At the r2SCAN meta-GGA level, a (112̄0)-oriented ZrAgAl surface (#194) (4.5 Å thick film) shows a work function of 4.3 eV.
According to HSE06 hybrid DFT, W_Mo (14-fold site) in Mo₃Cr (#123) (substituted fraction x = 1/24) has a density of states within about 0.4 eV of the Fermi level of 0.433 states/eV per atom.
At the r2SCAN meta-GGA level, a neutral Cu vacancy (site 2 of 4) in Mg3YCu8 (Cm) (36-atom cell) shows a mean outward shift of the defect site's first shell of neighbours of -0.025 Å and a largest shift of a host atom of 0.045 Å.
According to HSE06 hybrid DFT, Nb₆FeAs₂ (#157) has a density of states within about 0.4 eV of the Fermi level of 0.511 states/eV per atom.